First-principles data

monoclinic praseodymium calcium oxyborate (Cm) by r2SCANh → formation energy -3.21 eV per atom
AuGa2 (Fm-3m) by r2SCAN+rVV10, corrected for spin-orbit coupling → formation energy -0.24 eV per atom